First-principles data

lithia (Li2O) (Fm-3m), -0.8% biaxial strain in the (111) plane | r²SCAN | E_strain 0.749 meV per atom | mean in-plane stress σ∥ (positive = tensile) -1.676 GPa
CdZn9 (Amm2), +1.5% biaxial strain in the (001) plane | PBEsol (remark: doubtful) | E_strain 2.089 meV per atom
Li2NbBiO6 (R3), +4.5% biaxial strain in the (0001) plane, other dimensions held | optB88-vdW | E_strain 32.82 meV per atom | mean in-plane stress σ∥ (positive = tensile) 8.820 GPa
cubic lanthanum(III) oxide, +0.8% biaxial strain in the (111) plane | PBEsol | E_strain 1.343 meV per atom | mean in-plane stress σ∥ (positive = tensile) 1.502 GPa